Calculated properties

baddeleyite-type hafnium dioxide, Pb-on-Hf substitution, total magnetic moment 0 μB for q = 0 and 1 μB for q = -1 / DFT (r2SCAN) (remark: one charge is never the lowest (negative U); such values missed their lab check) / E_rel (q = 0, from the q = -1 geometry) 1.04 eV / Huang-Rhys parameter for charge state 0, from the relaxed geometry of charge state -1 19 / effective phonon energy ħΩ in charge state 0, along the 0/-1 configuration coordinate 49 meV / E_rel (q = -1, from the q = 0 geometry) 1.08 eV / Huang-Rhys parameter for charge state -1, from the relaxed geometry of charge state 0 21 / effective phonon energy ħΩ in charge state -1, along the 0/-1 configuration coordinate 46 meV